Computed values

LAK on r2SCAN geometries predicts that an O atom (bonded to 2 In, 1 Ga and 1 Zn; 3.68 Å from the defect) at interstitial H (charge -1; as H on metal; nearest metals Zn at 1.7 Å, Zn at 1.7 Å, Zn at 2.6 Å, Zn at 2.8 Å and Zn at 3.3 Å) in amorphous InGaZnO4 (remark: such values missed their lab check; a learned potential made the glass; usually not the lowest form at this charge; includes a lasting rearrangement of the glass) has a NQCC C_Q for ¹⁷O of -1.67 MHz.